According to RPBE//rev-vdW-DF2, AlI3(a) → AlI2(a) + I(a) on the Mo(321) facet (remark: it probably has a faster way to split; no saddle, as the path falls straight to the products; a reactant or product has no intact minimum; further bonds break past the saddle) has an apparent barrier along the proposed path, referenced to the gas-phase reactant of -3.44 eV.